Computed values

PBE gives CrGa4 (space group C2/m) (-2% biaxial strain in the (001) plane) a density of states within about 0.4 eV of the Fermi level of 0.481 states/eV per atom, a largest spin moment on one atom of 2.234 μB, an energy relative to the unstrained cell of 5.336 meV/atom and a mean in-plane stress, positive in tension of -2.692 GPa.